Calculated properties

- Ga5Al3Te3Se5 [P3m1], at 0.5 GPa: MVS calculated Eg (direct) 1.750 eV